DFT results

LuAlSi (Cmcm, #63), (001) top surface, current in that plane and perpendicular to [100], single crystal with fully diffuse surfaces
functional: r2SCAN + a Boltzmann size-effect model
remark: not checked against measurements; its bulk resistivity comes from a calculation that missed its lab check
resistivity at 295 K for a film thickness of 5 nm: 49.1 μΩ cm
resistivity at 295 K for a film thickness of 10 nm: 37.9 μΩ cm
resistivity at 295 K for a film thickness of 20 nm: 31.9 μΩ cm

MoPt2-type WPt2, (110) top surface, current in that plane and perpendicular to [1-11], single crystal with fully diffuse surfaces
functional: r2SCAN + a Boltzmann size-effect model
remark: not checked against measurements; its bulk resistivity comes from a calculation that missed its lab check
resistivity at 295 K for a film thickness of 5 nm: 36.6 μΩ cm
resistivity at 295 K for a film thickness of 10 nm: 29.4 μΩ cm
resistivity at 295 K for a film thickness of 20 nm: 25.7 μΩ cm

Pd3Be (Cmcm, #63), averaged over orientations, single crystal with fully diffuse surfaces
functional: PBEsol + a Boltzmann size-effect model
remark: not checked against measurements; its bulk resistivity comes from a calculation that missed its lab check
resistivity at 295 K for a film thickness of 5 nm: 19.1 μΩ cm
resistivity at 295 K for a film thickness of 10 nm: 13.4 μΩ cm
resistivity at 295 K for a film thickness of 20 nm: 10.3 μΩ cm
resistivity at 295 K for a film thickness of 50 nm: 8.35 μΩ cm

Pd2In (Pnma), (100) top surface, current in that plane and perpendicular to [010], single crystal with fully diffuse surfaces
functional: r2SCAN + a Boltzmann size-effect model
remark: not checked against measurements; its bulk resistivity comes from a calculation that missed its lab check
resistivity at 295 K for a film thickness of 5 nm: 15.5 μΩ cm
resistivity at 295 K for a film thickness of 10 nm: 11.3 μΩ cm
resistivity at 295 K for a film thickness of 20 nm: 9.12 μΩ cm